Relaxed structures from a DFT study of these cases:
- a 2-atom Re cluster on Si(111), with one CH3 on each top Si atom
- a single Re adatom on Si(111), with one CH3 on each top Si atom
- a 3-atom Re cluster on Si(111), with one CH3 on each top Si atom
- a 4-atom Re cluster on Si(111), with one CH3 on each top Si atom
- a 5-atom Re cluster on Si(111), with one CH3 on each top Si atom
- a 6-atom Re cluster on Si(111), with one CH3 on each top Si atom

They can include metastable forms and reference structures, such as a clean host or a free molecule. Learned potentials proposed many of the starting structures, and made any amorphous part.

A slab (C9H36Re2Si54, net moment 2 μB), relaxed in r2SCAN+rVV10 with the first 27 atoms held:
101
Lattice="11.531 0 0 -5.7655 9.9861 0 0 0 29.4" pbc="T T F"
H 1.919 1.111 2
H 5.762 1.111 2
H 9.606 1.111 2
H -0.003 4.44 2
H 3.841 4.44 2
H 7.684 4.44 2
H -1.925 7.769 2
H 1.919 7.769 2
H 5.762 7.769 2
Si 1.919 1.111 3.496
Si 5.762 1.111 3.496
Si 9.606 1.111 3.496
Si -0.003 4.44 3.496
Si 3.841 4.44 3.496
Si 7.684 4.44 3.496
Si -1.925 7.769 3.496
Si 1.919 7.769 3.496
Si 5.762 7.769 3.496
Si 3.841 0.002 4.28
Si 7.684 0.002 4.28
Si 11.528 0.002 4.28
Si 1.919 3.33 4.28
Si 5.762 3.33 4.28
Si 9.606 3.33 4.28
Si -0.003 6.659 4.28
Si 3.841 6.659 4.28
Si 7.684 6.659 4.28
Si -0.001 0.001 6.633
Si 3.843 0 6.619
Si 7.693 0.005 6.631
Si 1.919 3.332 6.626
Si 5.756 3.329 6.624
Si 9.607 3.329 6.627
Si -0.004 6.657 6.628
Si 3.838 6.667 6.633
Si 7.681 6.652 6.628
Si 0 2.222 7.413
Si 3.837 2.214 7.405
Si 7.68 2.228 7.406
Si -1.926 5.547 7.413
Si 5.754 5.547 7.41
Si 1.919 5.551 7.413
Si -3.839 8.873 7.398
Si 0.001 8.881 7.396
Si 3.845 8.883 7.442
Si -3.829 8.888 9.743
Si -0.011 8.892 9.738
Si 0.001 2.225 9.761
Si 3.837 2.213 9.75
Si 7.681 2.228 9.752
Si -1.926 5.545 9.763
Si 1.92 5.541 9.765
Si 5.755 5.535 9.76
Si 3.843 8.892 9.812
Si 5.763 1.117 10.548
Si -1.912 7.766 10.543
Si 1.897 7.77 10.529
Si 5.794 7.762 10.516
Si 1.917 1.106 10.554
Si 9.602 1.148 10.569
Si -0.003 4.442 10.56
Si 3.833 4.419 10.558
Si 7.677 4.444 10.556
C 3.761 4.279 12.448
C -1.784 7.756 12.444
C 1.84 7.814 12.437
C 5.932 7.763 12.418
C 1.89 1.011 12.455
C 5.763 1.124 12.452
C 9.557 1.352 12.456
C 0.004 4.457 12.468
C 7.612 4.508 12.457
H 9.898 2.355 12.716
H 2.527 0.198 12.809
H 0.878 0.818 12.816
H 4.753 0.996 12.845
H 8.545 1.226 12.843
H 6.152 2.069 12.834
H 4.434 3.501 12.812
H 2.747 4.011 12.753
H 6.589 4.374 12.813
H 7.96 5.477 12.818
H -1.085 6.98 12.758
H 6.953 7.689 12.781
H -1.42 8.713 12.82
H 2.296 8.78 12.821
H 6.386 0.325 12.855
H 2.24 1.935 12.916
H 0.49 3.564 12.867
H 8.231 3.736 12.916
H -1.012 4.49 12.866
H 0.541 5.326 12.853
H 2.357 6.903 12.89
H 5.419 6.859 12.89
H -2.73 7.544 12.94
H 0.839 7.793 12.865
H 5.551 8.736 12.857
H 10.184 0.63 12.985
H 4.003 5.216 12.964
Re 3.903 7.875 13.675
Re 3.895 7.966 15.749

A slab (C9H36Re2Si54, net moment 2 μB), relaxed in r2SCAN+rVV10 with the first 27 atoms held:
101
Lattice="11.531 0 0 -5.7655 9.9861 0 0 0 29.4" pbc="T T F"
H 1.919 1.111 2
H 5.762 1.111 2
H 9.606 1.111 2
H -0.003 4.44 2
H 3.841 4.44 2
H 7.684 4.44 2
H -1.925 7.769 2
H 1.919 7.769 2
H 5.762 7.769 2
Si 1.919 1.111 3.496
Si 5.762 1.111 3.496
Si 9.606 1.111 3.496
Si -0.003 4.44 3.496
Si 3.841 4.44 3.496
Si 7.684 4.44 3.496
Si -1.925 7.769 3.496
Si 1.919 7.769 3.496
Si 5.762 7.769 3.496
Si 3.841 0.002 4.28
Si 7.684 0.002 4.28
Si 11.528 0.002 4.28
Si 1.919 3.33 4.28
Si 5.762 3.33 4.28
Si 9.606 3.33 4.28
Si -0.003 6.659 4.28
Si 3.841 6.659 4.28
Si 7.684 6.659 4.28
Si 3.838 0.001 6.63
Si 7.683 0.002 6.631
Si 11.527 0.002 6.63
Si 1.917 3.329 6.63
Si 5.761 3.33 6.631
Si 9.604 3.33 6.631
Si -0.006 6.66 6.63
Si 3.84 6.66 6.63
Si 7.682 6.661 6.63
Si -0.005 2.22 7.412
Si 3.838 2.22 7.412
Si 7.682 2.221 7.414
Si 1.917 5.55 7.406
Si -1.928 5.551 7.411
Si 5.761 5.55 7.412
Si -3.849 8.879 7.416
Si -0.005 8.879 7.412
Si 3.84 8.879 7.412
Si -0.005 2.217 9.763
Si 3.838 2.219 9.763
Si 7.682 2.223 9.765
Si -1.931 5.553 9.762
Si 1.917 5.55 9.756
Si 5.764 5.554 9.763
Si -3.849 8.881 9.769
Si -0.009 8.883 9.764
Si 3.842 8.882 9.763
Si -0.009 4.439 10.534
Si 3.841 4.44 10.537
Si 1.916 7.773 10.536
Si 1.917 1.114 10.559
Si 5.76 1.114 10.554
Si 9.602 1.113 10.554
Si 7.682 4.441 10.554
Si -1.928 7.77 10.556
Si 5.76 7.77 10.558
C 3.828 4.441 12.445
C -0.009 4.454 12.443
C 1.923 7.761 12.446
C 1.908 1.116 12.464
C 5.753 1.116 12.46
C 9.6 1.11 12.459
C 7.681 4.443 12.46
C -1.927 7.773 12.462
C 5.76 7.766 12.463
H 0.893 0.998 12.847
H 4.74 0.989 12.845
H 8.587 0.982 12.846
H 2.808 4.282 12.815
H 6.668 4.328 12.849
H 0.371 5.415 12.804
H 4.195 5.387 12.848
H 2.571 6.955 12.81
H 0.917 7.604 12.843
H 2.512 0.297 12.859
H 6.366 0.304 12.856
H 10.214 0.297 12.851
H 2.308 2.049 12.866
H 9.993 2.048 12.855
H 6.146 2.055 12.853
H 4.444 3.642 12.861
H 8.286 3.625 12.853
H 0.619 3.66 12.853
H -1.014 4.331 12.852
H 8.085 5.378 12.852
H -1.32 6.958 12.861
H 6.371 6.95 12.853
H 4.75 7.643 12.859
H -2.94 7.654 12.851
H -1.527 8.71 12.853
H 2.304 8.694 12.862
H 6.16 8.702 12.857
Re 1.941 5.509 15.111
Re 2.31 5.013 17.072

A slab (C9H36Re2Si54), relaxed in r2SCAN+rVV10 with the first 27 atoms held:
101
Lattice="11.531 0 0 -5.7655 9.9861 0 0 0 29.4" pbc="T T F"
H 1.919 1.111 2
H 5.762 1.111 2
H 9.606 1.111 2
H -0.003 4.44 2
H 3.841 4.44 2
H 7.684 4.44 2
H -1.925 7.769 2
H 1.919 7.769 2
H 5.762 7.769 2
Si 1.919 1.111 3.496
Si 5.762 1.111 3.496
Si 9.606 1.111 3.496
Si -0.003 4.44 3.496
Si 3.841 4.44 3.496
Si 7.684 4.44 3.496
Si -1.925 7.769 3.496
Si 1.919 7.769 3.496
Si 5.762 7.769 3.496
Si 3.841 0.002 4.28
Si 7.684 0.002 4.28
Si 11.528 0.002 4.28
Si 1.919 3.33 4.28
Si 5.762 3.33 4.28
Si 9.606 3.33 4.28
Si -0.003 6.659 4.28
Si 3.841 6.659 4.28
Si 7.684 6.659 4.28
Si 3.843 0.006 6.628
Si 11.522 0.005 6.639
Si -1.919 3.33 6.633
Si 1.913 3.327 6.631
Si 5.766 3.333 6.606
Si -3.842 6.676 6.636
Si -0.003 6.656 6.627
Si 3.838 6.658 6.631
Si 1.92 9.979 6.626
Si -0.003 2.216 7.447
Si 3.85 2.231 7.385
Si 7.679 2.219 7.378
Si 1.916 5.545 7.415
Si 5.769 5.544 7.384
Si -1.925 5.552 7.415
Si -3.847 8.903 7.439
Si -0.005 8.874 7.408
Si 3.84 8.874 7.431
Si 3.829 2.199 9.719
Si 7.66 2.217 9.711
Si 5.754 5.498 9.718
Si -0.016 2.223 9.818
Si -1.931 5.543 9.764
Si 1.913 5.539 9.764
Si -3.863 8.864 9.815
Si -0.009 8.866 9.755
Si 3.831 8.869 9.789
Si 5.75 1.102 10.523
Si 9.563 1.121 10.537
Si 3.835 4.419 10.536
Si 7.682 4.418 10.536
Si 5.736 7.698 10.538
Si 1.905 1.127 10.619
Si -0.011 4.45 10.582
Si -1.925 7.759 10.566
Si 1.904 7.754 10.564
C 5.754 1.087 12.428
C 9.375 1.168 12.417
C 2.236 1.572 12.441
C 7.733 4.337 12.439
C 3.937 4.572 12.429
C 5.904 7.668 12.426
C -0.031 4.468 12.488
C 1.864 7.73 12.469
C -1.913 7.777 12.471
H 3.305 1.681 12.612
H 1.738 2.525 12.599
H 6.748 7 12.646
H 3.78 5.615 12.704
H 8.863 0.193 12.758
H 5.056 0.342 12.814
H 6.745 0.838 12.808
H 8.724 1.977 12.76
H 5.474 2.058 12.839
H 7.096 3.534 12.814
H 8.753 4.145 12.778
H 4.926 4.286 12.791
H 1.326 6.853 12.832
Re -5.026 9.603 12.83
H -0.472 3.545 12.878
H 0.979 4.545 12.894
H -0.604 5.315 12.868
H 7.397 5.263 12.903
H -2.547 6.989 12.882
H 5.027 7.285 12.944
H -0.904 7.637 12.863
H 2.871 7.708 12.891
H 1.364 8.615 12.864
H -2.284 8.73 12.861
H 3.195 3.973 12.954
H 1.979 0.962 13.378
Re 10.629 0.587 13.84
H -4.304 9.444 14.292
H -0.075 1.512 14.957

A slab (C9H36Re2Si54, net moment 2 μB), relaxed in PBEsol with the first 27 atoms held:
101
Lattice="11.531 0 0 -5.7655 9.9861 0 0 0 29.4" pbc="T T F"
H 1.919 1.111 2
H 5.762 1.111 2
H 9.606 1.111 2
H -0.003 4.44 2
H 3.841 4.44 2
H 7.684 4.44 2
H -1.925 7.769 2
H 1.919 7.769 2
H 5.762 7.769 2
Si 1.919 1.111 3.496
Si 5.762 1.111 3.496
Si 9.606 1.111 3.496
Si -0.003 4.44 3.496
Si 3.841 4.44 3.496
Si 7.684 4.44 3.496
Si -1.925 7.769 3.496
Si 1.919 7.769 3.496
Si 5.762 7.769 3.496
Si 3.841 0.002 4.28
Si 7.684 0.002 4.28
Si 11.528 0.002 4.28
Si 1.919 3.33 4.28
Si 5.762 3.33 4.28
Si 9.606 3.33 4.28
Si -0.003 6.659 4.28
Si 3.841 6.659 4.28
Si 7.684 6.659 4.28
Si 3.84 0.002 6.625
Si 7.683 0.002 6.625
Si 11.528 0.002 6.625
Si 1.917 3.33 6.626
Si 5.762 3.328 6.626
Si 9.605 3.33 6.625
Si -3.841 6.658 6.622
Si -0.005 6.662 6.624
Si 3.842 6.66 6.625
Si -0.005 2.221 7.407
Si 3.838 2.221 7.411
Si 7.683 2.22 7.409
Si -1.922 5.548 7.411
Si 5.767 5.55 7.396
Si 1.917 5.552 7.399
Si -3.847 8.876 7.402
Si -0.004 8.88 7.408
Si 3.84 8.879 7.406
Si 1.904 5.557 9.745
Si 5.778 5.554 9.741
Si -3.845 8.873 9.746
Si -0.008 2.22 9.754
Si 3.837 2.204 9.762
Si 7.68 2.218 9.757
Si -1.922 5.548 9.759
Si -0.006 8.88 9.756
Si 3.838 8.88 9.753
Si 1.906 1.102 10.54
Si 9.603 1.111 10.547
Si 3.841 4.444 10.481
Si 7.688 4.435 10.548
Si -1.925 7.767 10.546
Si 1.918 7.773 10.546
Si 5.761 7.77 10.538
Si 5.763 1.108 10.559
Si -0.001 4.435 10.554
C 1.878 1.052 12.442
C 3.879 4.542 12.407
C 5.761 7.766 12.444
C 5.759 1.114 12.461
C 9.6 1.109 12.451
C 0.024 4.447 12.456
C 7.711 4.439 12.452
C -1.926 7.771 12.45
C 1.908 7.787 12.45
H 4.304 5.52 12.691
H 2.52 0.238 12.817
H 10.221 0.289 12.845
H 0.854 0.882 12.81
H 8.579 0.981 12.842
H 10 2.056 12.847
H 4.538 3.708 12.781
H 8.384 3.654 12.831
H 2.843 4.44 12.812
H 0.374 5.419 12.838
H 8.067 5.406 12.839
H -1.283 6.968 12.843
H 6.389 6.951 12.839
H -2.943 7.613 12.843
H 0.888 7.638 12.839
H 4.741 7.639 12.841
H -1.554 8.73 12.844
H 2.28 8.749 12.834
H 6.156 8.716 12.837
H 6.379 0.296 12.859
H 4.741 0.996 12.868
H 2.241 1.995 12.896
H 6.157 2.061 12.861
H 0.692 3.67 12.863
H 6.712 4.249 12.879
H -0.984 4.27 12.865
H 2.544 6.989 12.866
Re 3.848 3.991 14.844
Re 2.969 2.295 15.547

A slab (C9H36Re2Si54, net moment 2 μB), relaxed in rev-vdW-DF2 with the first 27 atoms held:
101
Lattice="11.531 0 0 -5.7655 9.9861 0 0 0 29.4" pbc="T T F"
H 1.919 1.111 2
H 5.762 1.111 2
H 9.606 1.111 2
H -0.003 4.44 2
H 3.841 4.44 2
H 7.684 4.44 2
H -1.925 7.769 2
H 1.919 7.769 2
H 5.762 7.769 2
Si 1.919 1.111 3.496
Si 5.762 1.111 3.496
Si 9.606 1.111 3.496
Si -0.003 4.44 3.496
Si 3.841 4.44 3.496
Si 7.684 4.44 3.496
Si -1.925 7.769 3.496
Si 1.919 7.769 3.496
Si 5.762 7.769 3.496
Si 3.841 0.002 4.28
Si 7.684 0.002 4.28
Si 11.528 0.002 4.28
Si 1.919 3.33 4.28
Si 5.762 3.33 4.28
Si 9.606 3.33 4.28
Si -0.003 6.659 4.28
Si 3.841 6.659 4.28
Si 7.684 6.659 4.28
Si 3.84 0 6.636
Si 7.683 0.002 6.637
Si 11.528 0.002 6.637
Si 1.917 3.329 6.637
Si 5.763 3.328 6.636
Si 9.605 3.331 6.637
Si -3.843 6.659 6.635
Si -0.006 6.661 6.636
Si 3.841 6.66 6.636
Si -0.005 2.221 7.429
Si 3.84 2.219 7.426
Si 7.684 2.22 7.432
Si -1.924 5.548 7.434
Si 5.766 5.55 7.421
Si 1.917 5.551 7.423
Si -3.848 8.876 7.428
Si -0.003 8.879 7.432
Si 3.84 8.879 7.43
Si -0.006 2.22 9.786
Si 3.839 2.207 9.782
Si 7.683 2.219 9.789
Si -1.921 5.549 9.793
Si 1.907 5.556 9.779
Si 5.775 5.554 9.776
Si -3.845 8.875 9.784
Si -0.005 8.88 9.791
Si 3.84 8.88 9.787
Si 3.841 4.441 10.525
Si 1.912 1.107 10.577
Si 5.762 1.111 10.591
Si 9.605 1.111 10.586
Si -0.001 4.436 10.591
Si 7.688 4.437 10.585
Si -1.925 7.769 10.588
Si 1.919 7.771 10.585
Si 5.761 7.77 10.581
C 1.9 1.089 12.489
C 5.754 1.12 12.505
C 9.604 1.109 12.502
C 0.016 4.439 12.505
C 7.692 4.439 12.5
C 3.856 4.469 12.46
C -1.929 7.774 12.503
C 1.915 7.772 12.501
C 5.758 7.758 12.498
H 4.498 3.645 12.827
H 2.827 4.336 12.841
H 4.256 5.433 12.809
H 2.542 0.287 12.881
H 6.36 0.295 12.907
H 10.219 0.288 12.896
H 0.882 0.927 12.872
H 4.735 1.013 12.905
H 8.585 0.986 12.895
H 2.264 2.038 12.912
H 6.167 2.059 12.901
H 10.008 2.052 12.899
H 0.657 3.642 12.907
H 8.335 3.638 12.892
H -0.996 4.287 12.908
H 6.682 4.281 12.904
H 0.389 5.398 12.894
H 8.067 5.394 12.894
H 6.38 6.941 12.889
H -1.293 6.971 12.901
H 2.54 6.962 12.903
H -2.946 7.625 12.894
H 0.897 7.635 12.893
H 4.738 7.629 12.89
H -1.554 8.73 12.897
H 2.301 8.723 12.894
H 6.153 8.703 12.898
Re 3.748 3.996 15.216
Re 2.757 2.396 15.996

A slab (C9H36Re2Si54, net moment 2 μB), relaxed in PBEsol with the first 27 atoms held:
101
Lattice="11.531 0 0 -5.7655 9.9861 0 0 0 29.4" pbc="T T F"
H 1.919 1.111 2
H 5.762 1.111 2
H 9.606 1.111 2
H -0.003 4.44 2
H 3.841 4.44 2
H 7.684 4.44 2
H -1.925 7.769 2
H 1.919 7.769 2
H 5.762 7.769 2
Si 1.919 1.111 3.496
Si 5.762 1.111 3.496
Si 9.606 1.111 3.496
Si -0.003 4.44 3.496
Si 3.841 4.44 3.496
Si 7.684 4.44 3.496
Si -1.925 7.769 3.496
Si 1.919 7.769 3.496
Si 5.762 7.769 3.496
Si 3.841 0.002 4.28
Si 7.684 0.002 4.28
Si 11.528 0.002 4.28
Si 1.919 3.33 4.28
Si 5.762 3.33 4.28
Si 9.606 3.33 4.28
Si -0.003 6.659 4.28
Si 3.841 6.659 4.28
Si 7.684 6.659 4.28
Si 0.004 0.004 6.623
Si 7.684 0.003 6.626
Si -1.924 3.334 6.624
Si 1.921 3.34 6.624
Si 5.758 3.332 6.624
Si -0.005 6.663 6.628
Si 3.839 6.658 6.624
Si 7.681 6.656 6.627
Si -1.923 9.979 6.626
Si 0.002 2.226 7.394
Si 3.837 2.212 7.391
Si 7.682 2.225 7.396
Si -1.926 5.552 7.41
Si 1.916 5.56 7.419
Si 5.759 5.551 7.414
Si -3.849 8.872 7.413
Si 0.002 8.878 7.421
Si 3.847 8.878 7.392
Si 0.01 2.235 9.735
Si 3.838 2.183 9.729
Si 7.67 2.237 9.739
Si 3.838 8.897 9.735
Si 5.744 5.547 9.765
Si -1.928 5.552 9.758
Si 1.931 5.551 9.772
Si -3.86 8.867 9.765
Si 0.01 8.861 9.774
Si 1.911 1.101 10.54
Si 5.767 1.104 10.539
Si 9.607 1.138 10.489
Si -0.003 4.446 10.545
Si 3.834 4.394 10.515
Si 7.677 4.45 10.547
Si -1.926 7.767 10.557
Si 1.957 7.772 10.578
Si 5.731 7.766 10.573
C 1.919 1.091 12.444
C 9.617 1.131 12.388
C 5.749 1.196 12.439
C 3.791 4.35 12.408
C -0.023 4.404 12.449
C 7.675 4.443 12.453
C -1.902 7.764 12.459
C 5.811 7.755 12.49
C 1.98 7.895 12.481
H 6.474 6.913 12.747
H 1.636 8.924 12.709
H 2.578 0.294 12.822
H 10.313 0.361 12.786
H 0.909 0.911 12.845
H 4.777 0.876 12.846
H 8.62 0.914 12.803
H 2.28 2.05 12.846
H 9.957 2.093 12.804
H 5.934 2.231 12.768
H 0.621 3.596 12.83
H 4.454 3.572 12.816
H 8.261 3.597 12.846
H -1.045 4.232 12.823
H 2.77 4.166 12.775
H 6.65 4.357 12.845
H 4.118 5.318 12.834
H 8.113 5.373 12.847
H -1.226 6.983 12.839
H -1.545 8.73 12.847
H 6.328 8.678 12.814
H 6.53 0.564 12.891
H 0.337 5.353 12.875
H 1.192 7.228 12.866
H -2.909 7.581 12.867
Re 3.895 7.785 13.39
H 3.024 6.616 14.127
H 4.703 6.587 14.157
Re 3.928 9.022 15.18

A slab (C9H36Re2Si54, net moment 2 μB), relaxed in rev-vdW-DF2 with the first 27 atoms held:
101
Lattice="11.531 0 0 -5.7655 9.9861 0 0 0 29.4" pbc="T T F"
H 1.919 1.111 2
H 5.762 1.111 2
H 9.606 1.111 2
H -0.003 4.44 2
H 3.841 4.44 2
H 7.684 4.44 2
H -1.925 7.769 2
H 1.919 7.769 2
H 5.762 7.769 2
Si 1.919 1.111 3.496
Si 5.762 1.111 3.496
Si 9.606 1.111 3.496
Si -0.003 4.44 3.496
Si 3.841 4.44 3.496
Si 7.684 4.44 3.496
Si -1.925 7.769 3.496
Si 1.919 7.769 3.496
Si 5.762 7.769 3.496
Si 3.841 0.002 4.28
Si 7.684 0.002 4.28
Si 11.528 0.002 4.28
Si 1.919 3.33 4.28
Si 5.762 3.33 4.28
Si 9.606 3.33 4.28
Si -0.003 6.659 4.28
Si 3.841 6.659 4.28
Si 7.684 6.659 4.28
Si 3.844 0.001 6.627
Si 7.693 0.005 6.64
Si 11.529 0.001 6.642
Si 1.919 3.332 6.635
Si 5.756 3.33 6.633
Si 9.607 3.329 6.636
Si -0.004 6.657 6.636
Si 3.838 6.668 6.641
Si 7.681 6.652 6.636
Si 0 2.222 7.43
Si 3.836 2.215 7.423
Si 7.68 2.228 7.424
Si -1.926 5.546 7.429
Si 5.754 5.547 7.427
Si 1.919 5.551 7.429
Si -3.838 8.874 7.414
Si 0.001 8.881 7.412
Si 3.845 8.883 7.461
Si 0 2.224 9.786
Si 3.837 2.214 9.777
Si 7.68 2.228 9.777
Si -1.926 5.544 9.786
Si 1.918 5.541 9.788
Si 5.756 5.535 9.784
Si -3.827 8.888 9.765
Si -0.012 8.893 9.763
Si 3.844 8.891 9.838
Si 5.797 7.763 10.546
Si 1.915 1.106 10.584
Si 5.763 1.117 10.578
Si 9.601 1.147 10.598
Si -0.004 4.441 10.589
Si 3.832 4.421 10.587
Si 7.678 4.444 10.587
Si -1.912 7.764 10.572
Si 1.897 7.77 10.558
C 1.888 1.016 12.495
C 5.763 1.12 12.493
C 9.558 1.328 12.497
C 3.765 4.295 12.488
C 0.003 4.454 12.507
C 7.613 4.505 12.498
C -1.793 7.746 12.484
C 1.828 7.81 12.478
C 5.946 7.769 12.458
H 9.894 2.335 12.779
H 2.753 4.004 12.804
H -1.066 6.985 12.8
H 6.977 7.726 12.822
H 2.556 0.221 12.856
H 6.408 0.326 12.895
H 0.875 0.789 12.857
H 4.749 0.967 12.889
H 8.539 1.187 12.887
H 6.136 2.078 12.881
H 4.465 3.536 12.864
H 0.508 3.564 12.908
H 6.588 4.338 12.859
H -1.021 4.47 12.907
H 0.528 5.338 12.896
H 7.935 5.491 12.862
H 5.455 6.848 12.925
H 2.335 6.885 12.923
H 0.817 7.791 12.903
H -1.462 8.719 12.874
H 5.543 8.74 12.893
H 2.288 8.777 12.865
H 10.194 0.595 13.018
H 2.208 1.96 12.955
H 8.261 3.747 12.957
H 3.989 5.253 12.993
H -2.742 7.494 12.972
Re 3.903 7.852 13.766
Re 3.901 7.933 15.846

A slab (C9H36Re3Si54, net moment 1 μB), relaxed in r2SCAN+rVV10 with the first 27 atoms held:
102
Lattice="11.531 0 0 -5.7655 9.9861 0 0 0 29.4" pbc="T T F"
H 1.919 1.111 2
H 5.762 1.111 2
H 9.606 1.111 2
H -0.003 4.44 2
H 3.841 4.44 2
H 7.684 4.44 2
H -1.925 7.769 2
H 1.919 7.769 2
H 5.762 7.769 2
Si 1.919 1.111 3.496
Si 5.762 1.111 3.496
Si 9.606 1.111 3.496
Si -0.003 4.44 3.496
Si 3.841 4.44 3.496
Si 7.684 4.44 3.496
Si -1.925 7.769 3.496
Si 1.919 7.769 3.496
Si 5.762 7.769 3.496
Si 3.841 0.002 4.28
Si 7.684 0.002 4.28
Si 11.528 0.002 4.28
Si 1.919 3.33 4.28
Si 5.762 3.33 4.28
Si 9.606 3.33 4.28
Si -0.003 6.659 4.28
Si 3.841 6.659 4.28
Si 7.684 6.659 4.28
Si 3.838 0.003 6.632
Si 7.681 0.003 6.633
Si 11.525 0.002 6.632
Si 1.916 3.332 6.632
Si 5.762 3.334 6.631
Si 9.602 3.332 6.632
Si -0.006 6.66 6.633
Si 3.838 6.66 6.633
Si 7.682 6.657 6.631
Si -0.01 2.224 7.421
Si 3.839 2.225 7.417
Si 7.679 2.223 7.426
Si -1.929 5.552 7.427
Si 1.913 5.552 7.427
Si 5.757 5.553 7.429
Si -3.852 8.877 7.418
Si -0.008 8.881 7.427
Si 3.836 8.88 7.426
Si -0.009 2.226 9.771
Si 3.84 2.229 9.765
Si 7.676 2.227 9.779
Si -1.928 5.555 9.781
Si 1.913 5.553 9.781
Si 5.756 5.558 9.784
Si -3.851 8.879 9.767
Si -0.009 8.883 9.78
Si 3.836 8.88 9.78
Si 1.916 1.115 10.542
Si 5.751 1.118 10.577
Si 9.597 1.117 10.567
Si -0.01 4.442 10.578
Si 3.832 4.444 10.576
Si 7.677 4.447 10.575
Si -1.934 7.775 10.577
Si 1.91 7.774 10.576
Si 5.758 7.779 10.58
C 1.928 1.107 12.435
C 5.744 1.119 12.484
C 9.593 1.119 12.478
C -0.017 4.434 12.485
C 3.822 4.432 12.484
C 7.672 4.444 12.482
C -1.943 7.776 12.484
C 1.906 7.77 12.482
C 5.755 7.781 12.487
H 2.549 0.299 12.826
H 0.924 0.972 12.845
H 2.314 2.044 12.841
H 6.347 0.297 12.874
H 10.214 0.308 12.867
H 4.731 1.01 12.876
H 8.582 0.999 12.871
H 6.156 2.052 12.872
H 10 2.061 12.852
H 0.581 3.608 12.881
H 4.438 3.617 12.87
H 8.288 3.631 12.871
H -1.034 4.324 12.869
H 2.809 4.295 12.868
H 6.66 4.316 12.87
H 0.391 5.365 12.881
H 4.213 5.371 12.881
H 8.067 5.383 12.874
H -1.338 6.957 12.876
H 2.523 6.958 12.871
H 6.361 6.961 12.876
H 0.894 7.641 12.87
H -2.959 7.663 12.869
H 4.741 7.662 12.876
H -1.541 8.712 12.876
H 2.3 8.71 12.875
H 6.159 8.715 12.885
Re -0.052 1.563 15.646
Re 1.51 0.138 16.063
Re 2.079 2.374 16.072

A slab (C9H36Re3Si54, net moment 1 μB), relaxed in r2SCAN+rVV10 with the first 27 atoms held:
102
Lattice="11.531 0 0 -5.7655 9.9861 0 0 0 29.4" pbc="T T F"
H 1.919 1.111 2
H 5.762 1.111 2
H 9.606 1.111 2
H -0.003 4.44 2
H 3.841 4.44 2
H 7.684 4.44 2
H -1.925 7.769 2
H 1.919 7.769 2
H 5.762 7.769 2
Si 1.919 1.111 3.496
Si 5.762 1.111 3.496
Si 9.606 1.111 3.496
Si -0.003 4.44 3.496
Si 3.841 4.44 3.496
Si 7.684 4.44 3.496
Si -1.925 7.769 3.496
Si 1.919 7.769 3.496
Si 5.762 7.769 3.496
Si 3.841 0.002 4.28
Si 7.684 0.002 4.28
Si 11.528 0.002 4.28
Si 1.919 3.33 4.28
Si 5.762 3.33 4.28
Si 9.606 3.33 4.28
Si -0.003 6.659 4.28
Si 3.841 6.659 4.28
Si 7.684 6.659 4.28
Si 3.838 0.004 6.631
Si 7.684 0.005 6.631
Si 11.523 0.004 6.631
Si 1.916 3.332 6.633
Si 5.76 3.332 6.633
Si 9.604 3.329 6.631
Si -0.005 6.66 6.631
Si 3.838 6.661 6.633
Si 7.681 6.66 6.632
Si -0.007 2.224 7.428
Si 3.835 2.223 7.427
Si 7.679 2.224 7.429
Si -1.93 5.548 7.418
Si 1.914 5.552 7.427
Si 5.758 5.552 7.426
Si -3.854 8.883 7.419
Si -0.004 8.883 7.417
Si 3.836 8.881 7.427
Si -0.006 2.226 9.783
Si 3.835 2.225 9.78
Si 7.678 2.229 9.783
Si -1.929 5.551 9.766
Si 1.913 5.556 9.78
Si 5.758 5.555 9.78
Si -3.854 8.886 9.768
Si -0.004 8.887 9.765
Si 3.833 8.884 9.781
Si -1.93 7.775 10.538
Si 1.912 1.114 10.579
Si 5.754 1.115 10.576
Si 9.598 1.119 10.577
Si -0.012 4.448 10.576
Si 3.833 4.446 10.574
Si 7.679 4.45 10.578
Si 1.907 7.776 10.577
Si 5.756 7.777 10.572
C -1.923 7.769 12.431
C 1.912 1.103 12.487
C 5.746 1.104 12.483
C 9.596 1.117 12.483
C 3.827 4.442 12.481
C -0.021 4.452 12.484
C 7.676 4.452 12.485
C 1.898 7.774 12.485
C 5.757 7.774 12.481
H -1.313 6.955 12.827
H -2.929 7.645 12.84
H -1.525 8.702 12.835
H 2.512 0.278 12.877
H 6.37 0.297 12.87
H 10.221 0.311 12.872
H 0.899 0.992 12.878
H 4.735 0.958 12.868
H 8.586 0.979 12.873
H 2.323 2.035 12.879
H 6.128 2.047 12.879
H 9.982 2.061 12.872
H 0.587 3.635 12.877
H 4.443 3.629 12.87
H 8.287 3.637 12.876
H -1.036 4.337 12.87
H 2.814 4.313 12.867
H 6.663 4.327 12.871
H 0.378 5.391 12.871
H 4.221 5.382 12.873
H 8.075 5.389 12.882
H 2.501 6.951 12.873
H 6.387 6.965 12.86
H 4.747 7.637 12.873
H 0.884 7.666 12.875
H 2.311 8.706 12.875
H 6.153 8.714 12.871
Re -3.713 7.461 15.784
Re -2.237 9.018 15.98
Re -1.505 6.826 16.077
